DFT results

SrHfCu4Al2 in P-6m2, neutral Sr vacancy, 32-atom cell, from the pure elements by r²SCAN+D3(BJ)-ATM -> ΔE$_{f}$ 3.07 eV
Nb$_{5}$Al$_{3}$ in I4/mcm, no. 140, (101)-oriented surface, 6.8-Å-thick slab by r2SCAN meta-GGA -> E$_{vac}$ − E$_{F}$ 4.35 eV
TaSi$_{3}$C$_{4}$ in P3m1, no. 156, B substitutional on C (site 3 of 4), 1 in every 16 substituted by r2SCAN meta-GGA -> substitution energy 0.99 eV
Ca$_{3}$Nb$_{3}$Ir$_{6}$Al$_{2}$Zn in F222, no. 22 by r2SCAN meta-GGA -> ΔH$_{f}$ -0.64 eV per atom
LaHfSbO$_{6}$ in P312, no. 149, (11$\bar{2}$0)-oriented surface, 8.1-Å-thick slab by HSE06 hybrid DFT -> calculated direct band gap 4.234 eV
Ni4CuSn in C2/m by MACE-MPA-0 (machine-learned potential) -> ΔH$_{f}$ -0.06 eV per atom
NpNi$_{2}$Si$_{2}$ in I4/mmm, no. 139, Al substitutional on Si, 1 in every 16 substituted by r2SCAN meta-GGA -> D(E) averaged from about 0.4 eV below to about 0.4 eV above E$_{F}$ 0.934 states/eV per atom, spin polarisation near the Fermi level -5.77 %, total spin magnetic moment of the cell 1.078 μB, highest spin magnetic moment among all atomic sites 3.621 μB
Si2GeSn in Fmm2, (110) surface, 13.0 Å film, hydrogen-capped by r2SCAN meta-GGA -> electron affinity χ 3.84 eV
Ni2CuIn2 in P-3m1, (10-10) surface, 7.1 Å film by r2SCAN meta-GGA -> E$_{vac}$ − E$_{F}$ 4.42 eV
CsHO in Pnma, no. 62, (100)-oriented surface, 6.6-Å-thick slab by HSE06 hybrid DFT -> calculated direct band gap 3.778 eV
Ca$_{2}$Mg$_{3}$Y in P4/mmm, no. 123, In substitutional on Mg (14-fold site), 1 in every 12 substituted by PET-OMAD-S (machine-learned potential) -> substitution energy -1.05 eV
InN in P4$_{2}$/mnm, no. 136 by r2SCAN meta-GGA -> arithmetic mean of the Voigt and Reuss shear moduli 47.45 GPa, aggregate Young's modulus Y (VRH) 126.9 GPa, C$_{11}$ 165.9 GPa, C$_{12}$ 98.66 GPa, C$_{13}$ 104.0 GPa, C$_{33}$ 244.4 GPa
Al$_{4}$NP$_{2}$As in Pmm2, no. 25, neutral vacant P site (site 1 of 2), 32 atoms per supercell by r2SCAN meta-GGA -> mean radial displacement of the defect's first coordination shell (positive outward) -0.177 Å, maximum atomic displacement in the host lattice 0.438 Å
BiLi₂RbCl₆ in R3̄, no. 148, Pb atom occupying a Bi lattice site (Pb_{Bi}), 1 out of 4 by DFT (PBEsol) -> substitution energy 0.99 eV
ZnIn$_{2}$ in Fm$\bar{3}$m, no. 225, Ag substitutional on In, 1 in every 16 substituted by r²SCAN+SOC -> substitution energy 0.21 eV
Na3WO3F3 in R3, neutral Na vacancy (site 2 of 3), 30-atom cell, from the pure elements by r2SCAN meta-GGA -> ΔE$_{f}$ 6.05 eV
TaMoCN in P$\bar{3}$m1, no. 164 by MVS -> reflectance at 589 nm 54.85 %, real part of the complex refractive index at 589 nm 3.436, optical extinction coefficient at a wavelength of 589 nm 3.281, real part of the complex refractive index at 193 nm 2.043, optical extinction coefficient at a wavelength of 193 nm 1.895
Sr$_{2}$Rh, (111)-oriented slab, approximately 8 Å thick by WC -> D(E) averaged from about 0.2 eV below to about 0.2 eV above E$_{F}$ 1.035 states/eV per atom
In$_{3}$Ga$_{3}$SSe$_{5}$, Ge substitutional on Ga (next to 1 In, 2 S and 1 Se) in a sheet, 1 in every 9 substituted by DFT (PBEsol) (remark: doubtful) -> substitution energy 1.37 eV
TaAt$_{4}$ in C2/m, no. 12, Te substitutional on At (site 3 of 3), 1 in every 24 substituted by optB86b-vdW (remark: doubtful: it includes the strain energy of another functional's geometry) -> substitution energy 0.89 eV
PtAgCu$_{2}$ in I4/mmm, no. 139, (100)-oriented surface, 8.0-Å-thick slab by DFT (PBEsol) (remark: doubtful) -> D(E) averaged from about 0.2 eV below to about 0.2 eV above E$_{F}$ 0.384 states/eV per atom
SrPtGa$_{6}$ in P4/mmm, no. 123, neutral vacant Pt site, 32 atoms per supercell by DFT (PBEsol) -> D(E) averaged from about 0.4 eV below to about 0.4 eV above E$_{F}$ 0.302 states/eV per atom
HfPd2Ag in P4/mmm, (110) surface, 12.0 Å film by DFT (PBEsol) -> E$_{vac}$ − E$_{F}$ 4.53 eV
YNi2Zn4 in P42/mnm by DFT (PBEsol) -> D(E) averaged from about 0.4 eV below to about 0.4 eV above E$_{F}$ 0.430 states/eV per atom, arithmetic mean of the Voigt and Reuss shear moduli 37.72 GPa, aggregate Young's modulus Y (VRH) 102.4 GPa, C$_{11}$ 147.2 GPa, C$_{12}$ 105.3 GPa, C$_{13}$ 98.38 GPa
MgCd$_{5}$Te$_{6}$ in P$\bar{4}$m2, no. 115, I substitutional on Te (site 1 of 3), 1 in every 12 substituted by r2SCAN meta-GGA -> substitution energy 1.12 eV
Au$_{2}$Cu in Pnma, no. 62, (100)-oriented surface, 8.3-Å-thick slab by WC -> E$_{vac}$ − E$_{F}$ 4.72 eV
Ca$_{2}$MnBr$_{6}$ in C2/m, no. 12, freestanding sheet, 1-layer by LDA+U -> highest spin magnetic moment among all atomic sites 4.603 μB
InNH5OF4 in P-1, neutral F vacancy (site 4 of 4), 24-atom cell by HSE06 hybrid DFT -> calculated maximum gap around the Fermi energy 4.116 eV, calculated occupied-unoccupied gap 1.178 eV, total spin magnetic moment of the cell 1 μB, highest spin magnetic moment among all atomic sites 0.421 μB
In$_{5}$Sn$_{2}$Bi$_{4}$ in P2/m, no. 10, (001)-oriented surface, 11.0-Å-thick slab by DFT-LDA (remark: doubtful: it includes the strain energy of another functional's geometry) -> specific surface energy 0.42 J m-2
CaIrCoSi$_{2}$ in I$\bar{4}$m2, no. 119, neutral O interstitial, 25 atoms per supercell by DFT-LDA -> D(E) averaged from about 0.4 eV below to about 0.4 eV above E$_{F}$ 0.401 states/eV per atom
Mg2CdHgTe4 in P3m1 by DFT (PBEsol) (remark: without LO-TO splitting) -> highest optical phonon frequency at Γ 263 cm^-1
RuRh$_{2}$Al$_{3}$ in P4/mmm, no. 123, neutral H interstitial, 24-site supercell, all Δμ = 0 relative to the elemental phases by DFT (PBEsol) -> ΔE$_{f}$ 0.38 eV